SevenNet-0+D3(BJ) (machine-learned potential) gives C9H14F6N2O4 in P2_1 a lowest optical phonon at the zone centre (negative if imaginary) of 22.03 cm⁻¹.
DFT (PBEsol) predicts that Ag2GaInTe4 in I-42m has a lowest optical phonon at the zone centre (negative if imaginary) of 33.67 cm⁻¹.
MACE-MPA-0 (machine-learned potential) predicts that BiHgPSr2 in P2_1/m has a lowest optical phonon at the zone centre (negative if imaginary) of 29.91 cm⁻¹.
PET-OMat-S (machine-learned potential) gives PtSiZr in P6_3mc a lowest optical phonon at the zone centre (negative if imaginary) of 89.46 cm⁻¹.
SevenNet-l3i5 (machine-learned potential) predicts that In2Pd3 in Fddd has a lowest optical phonon at the zone centre (negative if imaginary) of -47.30 cm⁻¹.
vdW-DF-cx gives GeMgS2 in P4/mmm a lowest optical phonon at the zone centre (negative if imaginary) of 80.34 cm⁻¹.
SevenNet-0 (machine-learned potential) gives Hf3O2Sn in C2/m a lowest optical phonon at the zone centre (negative if imaginary) of -26.76 cm⁻¹.
PET-MAD-S 1.6 (machine-learned potential) predicts that As8GeMg4Sn3 in P1 has a lowest optical phonon at the zone centre (negative if imaginary) of 49.69 cm⁻¹.
PET-OMat-S (machine-learned potential) predicts that N4RuTi2V in P-6m2 has a lowest optical phonon at the zone centre (negative if imaginary) of -136.9 cm⁻¹.
PET-MAD-S 1.6 (machine-learned potential) gives In5N2As2Sb in R3m a lowest optical phonon at the zone centre (negative if imaginary) of 22.20 cm⁻¹.
SevenNet-0 (machine-learned potential) gives Fe9ScY2 in R-3m a lowest optical phonon at the zone centre (negative if imaginary) of 90.30 cm⁻¹.
DFT (r2SCAN) gives HfSeSi in P4/nmm (ε_biax = -1% in the (100) plane) a lowest optical phonon at the zone centre (negative if imaginary) of 94.88 cm⁻¹.
MACE-MPA-0 (machine-learned potential) predicts that AlMo4Ru3 in Pmmm has a lowest optical phonon at the zone centre (negative if imaginary) of -156.2 cm⁻¹.
r²SCAN+D3(BJ) gives C5H4N2O2 in P2_1/m (pressure: 3 GPa) a lowest optical phonon at the zone centre (negative if imaginary) of 58.99 cm⁻¹.
CHGNet 0.3.0+D3(BJ) (machine-learned potential) predicts that Ag2O6TiW in R3 has a lowest optical phonon at the zone centre (negative if imaginary) of 56.64 cm⁻¹.
DFT (PBEsol) gives AlCuF4 in P-43m (pressure: 6 GPa) a lowest optical phonon at the zone centre (negative if imaginary) of 58.41 cm⁻¹ and a birefringence (extraordinary less ordinary index) of 0.000.
DFT (PBEsol) predicts that Al6AsP3Sb2 in P3m1 has a lowest optical phonon at the zone centre (negative if imaginary) of 37.35 cm⁻¹.
GAM gives LiNbRuSi in F-43m a lowest optical phonon at the zone centre (negative if imaginary) of 264.1 cm⁻¹, a mean electronic relative permittivity of 25.21, a long-wavelength refractive index (mean over directions) of 5.021 and a birefringence (extraordinary less ordinary index) of 0.000.
MACE-MPA-0 (machine-learned potential) predicts that BaO8P2Si in C2/m has a lowest optical phonon at the zone centre (negative if imaginary) of 69.77 cm⁻¹.
EAM (force field) gives Ti2MoPd in P4/mmm a lowest optical phonon at the zone centre (negative if imaginary) of 136.2 cm⁻¹.
PET-OMat-S (machine-learned potential) gives BiSeTeTl in P-6m2 a lowest optical phonon at the zone centre (negative if imaginary) of 22.39 cm⁻¹.
MACE-MPA-0 (machine-learned potential) gives CoIn2NiSb2 in R3m a lowest optical phonon at the zone centre (negative if imaginary) of 71.37 cm⁻¹.
SevenNet-l3i5+D3(BJ) (machine-learned potential) predicts that β-InSe in P63/mmc (+2% biaxial strain in the (0001) plane, other dimensions held) has a lowest optical phonon at the zone centre (negative if imaginary) of 15.54 cm⁻¹.
DFT (PBEsol) predicts that Cu2FePt in I-4m2 has a lowest optical phonon at the zone centre (negative if imaginary) of 147.3 cm⁻¹.
DFT (PBEsol) gives Al4As7B3 in Imm2 a lowest optical phonon at the zone centre (negative if imaginary) of 59.57 cm⁻¹.
DFT (PBEsol) predicts that Hf6CuAuAl4 in I4/mmm has a lowest optical phonon at the zone centre (negative if imaginary) of 71.86 cm⁻¹.
PET-OMat-S (machine-learned potential) predicts that Ag4As2Cd in R-3m has a lowest optical phonon at the zone centre (negative if imaginary) of 34.93 cm⁻¹.
DFT (PBEsol) gives Ga3Al3P4As2 in P3m1 a lowest optical phonon at the zone centre (negative if imaginary) of 46.69 cm⁻¹, a mean electronic relative permittivity of 10.04 and a long-wavelength refractive index (mean over directions) of 3.169.
SevenNet-l3i5 (machine-learned potential) predicts that Au12Pb3Sb in Fmm2 has a lowest optical phonon at the zone centre (negative if imaginary) of 16.85 cm⁻¹.
PET-OMat-S (machine-learned potential) predicts that Ni3PtSi4Zr2 in P-4m2 has a lowest optical phonon at the zone centre (negative if imaginary) of 87.97 cm⁻¹.
PET-OMat-S (machine-learned potential) gives Al3Fe3Si in R-3m a lowest optical phonon at the zone centre (negative if imaginary) of 92.27 cm⁻¹.
DFT (PBEsol) predicts that PdRu6 in R-3m has a lowest optical phonon at the zone centre (negative if imaginary) of 65.93 cm⁻¹.